First-principles data

1. InGaZnO$_4$ in the amorphous state, O atom (bonded to 3 In and 1 Ga; 3.40 Å from the defect) at an O vacancy holding one H (charge -1; as H on metal; the missing O was bonded to 3 In and 1 Ga; nearest metals In at 1.6 Å, In at 1.8 Å, In at 2.2 Å, Zn at 3.5 Å and Ga at 3.6 Å): r2SCAN (remark: such values missed their lab check; a learned potential made the glass; metals trap two of the electrons, and in HSE06 such forms are almost never as stable as charge +1) quadrupole coupling C_Q of ¹⁷O 1.58 MHz, field-gradient asymmetry η 0.81
2. amorphous 3:1:2 indium-gallium-zinc oxide, O atom (bonded to 3 In and 1 Zn at 1.99 to 2.31 Å), defect-free, quenched sample 1: HSE06 on r²SCAN geometries (remark: such values missed their lab check; a learned potential made the glass) quadrupole coupling C_Q of ¹⁷O -1.58 MHz
3. amorphous 5:1:3 indium-gallium-zinc oxide, O atom (bonded to 1 In, 1 Ga and 2 Zn at 1.80 to 2.22 Å), defect-free, quenched sample 2: HSE06 on r²SCAN geometries (remark: such values missed their lab check; a learned potential made the glass) quadrupole coupling C_Q of ¹⁷O -2.60 MHz
4. amorphous 1:4:1 indium-gallium-zinc oxide, O atom (bonded to 2 In and 2 Ga; 2.33 Å from the defect) at an O vacancy (charge +2; the missing O was bonded to 1 In and 2 Ga; nearest metals Ga at 2.4 Å, In at 2.5 Å, Ga at 2.9 Å, Ga at 2.9 Å and Ga at 3.3 Å): r2SCAN (remark: such values missed their lab check; a learned potential made the glass) quadrupole coupling C_Q of ¹⁷O 2.35 MHz, field-gradient asymmetry η 0.57
5. amorphous 1:2:1 indium-gallium-zinc oxide, O atom (bonded to 2 Ga and 1 Zn at 1.84 to 1.94 Å) (the lower in coupling of 2 such), defect-free, quenched sample 4: LAK on r²SCAN geometries (remark: such values missed their lab check; a learned potential made the glass) quadrupole coupling C_Q of ¹⁷O 2.96 MHz
6. amorphous In-Ga-Zn oxide (In:Ga:Zn = 1:3:6), O atom (bonded to 1 In and 3 Zn; 3.62 Å from the defect) at interstitial H (charge -1; as a hydroxyl; nearest metals Zn at 2.4 Å, Zn at 2.4 Å, Zn at 2.6 Å, Zn at 2.7 Å and In at 2.7 Å): r2SCAN (remark: such values missed their lab check; a learned potential made the glass; it may ionize in a larger cell; metals trap two of the electrons, and in HSE06 such forms are almost never as stable as charge +1) quadrupole coupling C_Q of ¹⁷O 2.70 MHz, field-gradient asymmetry η 0.29
7. amorphous 2:2:1 indium-gallium-zinc oxide, O atom (bonded to 2 Ga and 1 Zn; 2.71 Å from the defect) at interstitial H (charge -1; as H on metal; nearest metals In at 1.7 Å, Ga at 2.5 Å, Ga at 2.6 Å, Ga at 3.3 Å and Ga at 3.3 Å): HSE06 on r²SCAN geometries (remark: such values missed their lab check; a learned potential made the glass; the structure isn't a minimum in HSE06; usually not the lowest form at this charge) quadrupole coupling C_Q of ¹⁷O 5.20 MHz
8. amorphous 1:1:4 indium-gallium-zinc oxide, O atom (bonded to 1 In and 3 Zn; 3.66 Å from the defect) at an O vacancy (charge 0; the missing O was bonded to 4 Zn; nearest metals Zn at 1.7 Å, Zn at 1.8 Å, Zn at 2.0 Å, Zn at 2.1 Å and Zn at 2.8 Å): LAK on r²SCAN geometries (remark: such values missed their lab check; a learned potential made the glass; the sign means little, as η is near 1) quadrupole coupling C_Q of ¹⁷O -1.79 MHz